Calculated properties

BaZn2Al3 (space group P6/mmm) was studied in HSE06, where its computed band gap equals 0.00 eV.
BaAu2SnO2Se2 (space group C2) was studied in HSE06, where its computed band gap equals 2.45 eV.
LaHfNbO6 (space group P-31c) (+1% biaxial strain in the (0001) plane, other dimensions held) was studied in r2SCAN, where its computed band gap equals 4.21 eV.
Within vdW-DF3-opt1, Pd6CuAu2Zn3 (space group Cmmm) is found to have a computed band gap of 0.00 eV.
Within HSE06, ZrHfRu2 (space group P4/mmm) (at the lattice parameters of ZrTaRu2) is found to have a computed band gap of 0.00 eV.
B2 TiRu was studied in vdW-DF-cx, where its computed band gap equals 0.00 eV. Experimentally, it has a band gap of 0 eV (B2, a metal, no gap).
Within r2SCAN, Na2AgBr3 (space group Immm) (on the lattice of Na2AgCl3) is found to have a computed band gap of 2.98 eV.
Within mTASK, MgCdSSe (space group P3m1) (at 2 GPa) is found to have a computed band gap of 3.48 eV.
Within HSEsol+SOC, AuInS2 (space group I-42d) is found to have a computed band gap of 0.17 eV.
Within HSE12s, Sn2MoS3Te3 (space group P3m1) is found to have a computed band gap of 0.00 eV.
Within r2SCAN, HfMoP (space group P-62m) is found to have a computed band gap of 0.00 eV.
Within PBEsol+D3(BJ), rutile GeO2 (space group P42/mnm) (+1.6% uniaxial strain parallel to [110]) is found to have a computed band gap of 1.35 eV. In the lab, unstrained GeO2 (rutile, P42/mnm) shows a band gap of 4.6 eV.